According to GGA-PBEsol, the band of the Si-Cl stretch of Cl bonded to Si (one mode per cell) at the reacting site after the step SiH3Cl(g) → SiH2Cl* + H* (at neighbouring atoms of two dimers in one row (bare Si and bare Ge)) on (2×1) reconstruction of clean Si(001) (2.4 nm² cell) (remark: the product may have lower forms) has a bond length averaged over the stretching bonds of 2.064 Å.
According to GGA-PBEsol, the band of the O-H stretch of weakly hydrogen-bonded OH bonded to Si (the lower in wavenumber of 2 such; one mode per cell) at the reacting site before the step Hf-O-H* + AlMe3 → Hf-O-AlMe2* + CH4 (earlier: HfCl4 binds at O-H and loses Cl as HCl, then H2O replaces the grafted group's Cl with OH, releasing HCl (three times)) on α-cristobalite SiO₂(101) with a single-silanol density of 4.9 nm⁻² (1.6 nm² cell) has a bond length averaged over the stretching bonds of 0.985 Å.
According to r²SCAN+rVV10, the band of the antisymmetric Zn-O stretch of O bonded to Hf and two Zn (one mode per cell) at the reacting site before the step O-HfCl3* + H2O → O-HfCl2(OH)* + HCl (earlier: HfCl4 binds at O-H and loses Cl as HCl) on amorphous InGaZnO4 with 6.9 OH per nm² (1.2 nm² cell) (remark: one small patch, and a learned potential made the glass; other bonds also changed, which the equation doesn't show) has a bond length averaged over the stretching bonds of 1.976 Å and a longitudinal Cartesian force constant between the bonded atoms of 5.5 eV/Å².
At the r²SCAN+rVV10 level, the band of the symmetric N-C stretch of CH3 bonded to N (mixed with the bend of OH bonded to two Al; rock of CH3 bonded to N; one mode per cell) at the reacting site after the step O-H* + SiMe2(NMe2)2 → O-SiMe2(NMe2)* + HNMe2 on hydroxylated α-Al2O3(0001), with 15.3 bridging OH per nm² (1.4 nm² cell) (remark: the product may have lower forms) shows a bond length averaged over the stretching bonds of 1.456 Å, a longitudinal Cartesian force constant between the bonded atoms of 20.2 eV/Å² and a weight of the assigned motion in the band of 41 %.